Simulation summary

chlorine-passivated Si(100)-2×1 surface with one chlorine atom on each dimer atom, etch step (*Si)2(*SiCl)Si• + CF4(g) → (*Si)2(*SiCl)SiF + CF3(g) (the dangling bond taking F from CF4), 1.18 nm² cell | HSE06-D3(BJ)//r2SCAN+rVV10 (remark: this method missed its lab check on barriers; semilocal DFT tends to lower or remove radicals' barriers) | activation energy from the adsorbed state 1.43 eV | transition state energy E_TS referenced to the free reactants 1.30 eV | reverse barrier from the adsorbed products 1.51 eV | overall activation energy (maximum energy rise from any state to any later state, desorption included) 1.43 eV
amorphous Al2O3 with 7.2 OH per nm², carrying the product of O-H* + WCl5 → O-WCl4* + HCl, reaction WCl4* + H2 → WHCl3* + HCl, 1.11 nm² cell | optB88-vdW//r2SCAN+rVV10 (remark: not checked against measurements; one patch of a glass that a learned potential made; the precursor's own reaction is doubtful; the slab has a lower form) | activation barrier from the adsorbed state 0.98 eV | ΔE_TS (vs. separated reactants) 1.01 eV | reaction energy from the separated reactants to the adsorbed products 0.53 eV | E(separated products) − E(separated reactants) 1.05 eV | reaction energy for desorption of the gaseous product 0.52 eV
amorphous HfO2 surface bearing 6.7 OH groups per nm², reaction O-[C3H9Si]* + Hf(OtBu)4 → O-Hf(OtBu)3* + [C3H9Si]OtBu (Hf(OtBu)4 = tetrakis(tert-butoxo)hafnium) at a full inhibitor layer of (dimethylamino)trimethylsilane (bound by SiMe3(NMe2) + H* → SiC3H9* + C2H7N; 2.5 per nm²), less one molecule per cell,, 1.19 nm² cell | r2SCAN+rVV10 (remark: not checked against measurements; an unconfirmed saddle; crowded by its periodic images; one patch of a glass that a learned potential made) | activation barrier from the adsorbed state 1.87 eV
otherwise clean Si(001)-2×1, reaction CH3* + H* → CH4(g) (recombinative desorption) at the two atoms of one dimer (Si-CH3 and Ge-H), 2.36 nm² cell | HSE06-D3(BJ)//r2SCAN+rVV10 (remark: r2SCAN+rVV10 missed its lab check on barriers; a higher saddle may lie on the way; other bonds change too; the surface rearranged as it relaxed) | forward reaction barrier, E_a,fwd 2.34 eV | reverse barrier from the adsorbed products 1.15 eV
AlN(0001), with OH on three in four of the top Al atoms and H2O on the rest, etch step *Al + *OH + HF(g) + HF(g) → *Al-F + HF(g) + H2O(g) (HF turning OH into H2O, with a second HF as the proton's relay), 1.00 nm² cell | RPBE//r2SCAN+rVV10 (remark: not checked against measurements; a higher saddle may lie on the way; other bonds change too; the polar slab has an unscreened field; the saddle covers only a later part of the step; the surface is metastable, as it has a lower form) | activation energy from the adsorbed state 0.95 eV | transition state energy E_TS referenced to the free reactants 0.10 eV | overall activation energy (maximum energy rise from any state to any later state, desorption included) 0.95 eV
single-silanol-terminated (101) surface of α-cristobalite SiO2 with a hydroxyl density of 4.9 nm⁻², etch step (*O)3SiF + PF3(g) → (*O)2SiF2 + *OPF2 (PF3 breaking the Si-O back bond), 1.63 nm² cell | r2SCAN+rVV10 (remark: this method missed its lab check on barriers) | activation energy from the adsorbed state 2.05 eV | transition state energy E_TS referenced to the free reactants 1.74 eV | reverse barrier height 1.34 eV | overall energy barrier (largest rise from any state to a later one) 2.05 eV
clean TiN(100), reaction Mo(C6H6)2 → C12H11Mo* + H* (by C-H scission, on the surface's metal atoms), 1.16 nm² cell | rev-vdW-DF2//r2SCAN+rVV10 (remark: r2SCAN+rVV10 missed its lab check on barriers) | activation barrier from the adsorbed state 1.19 eV
NH2/NH-terminated β-Si3N4(0001) (6.0 NH2/nm², 6.0 NH/nm²), etch step (*N)2GeF2 + H2O(g) → (*N)GeF2(OH) + *NH (H2O breaking the Ge-N back bond; once the site has reacted with 1 HF; Ge in place of the reacting Si atom; the site also has a dative bond to *NH2), 1.50 nm² cell | r2SCAN+rVV10 (remark: this method missed its lab check on barriers; a higher saddle may lie on the way) | activation energy from the adsorbed state 1.16 eV | transition state energy E_TS referenced to the free reactants 0.49 eV | reverse barrier height 0.88 eV